{"formula": "HfO₂", "case": "(110) film, ca. 11 Å thick, outermost oxygen exchanged for sulfur", "xc": "HSE12+SOC", "remark": "doubtful", "computed bandgap energy [eV]": 0.62}
{"formula": "Nb₄GeSe₈", "sg": "C2/m", "xc": "PET-OMat-S (machine-learned potential)", "remark": "doubtful: it includes the strain energy of another functional's geometry", "formation energy [eV/atom]": -0.76}
{"formula": "ordered Mg₀.₂₅Cd₀.₇₅Po", "sg": "I4̄2m", "case": "In on the Mg site, on 1 of 4 sublattice sites", "xc": "r2SCAN meta-GGA", "unit cell dimension a [Å]": 6.801, "c lattice constant [Å]": 13.33, "mean dopant–neighbour distance over the 4 closest atoms [Å]": 2.991, "change in cell volume per atom [%]": 1.343}
{"formula": "Co₂AlGe", "sg": "Fm3̄m", "case": "Ga on the Al site, on 1 of 8 sublattice sites", "xc": "BLYP", "mean density of states in a window of roughly ±0.4 eV centred on E_F [states/eV per atom]": 0.498, "degree of spin polarisation around E_F [%]": 14.55, "total magnetization of the cell [μB]": 9.457, "highest spin moment of any atom [μB]": 0.619}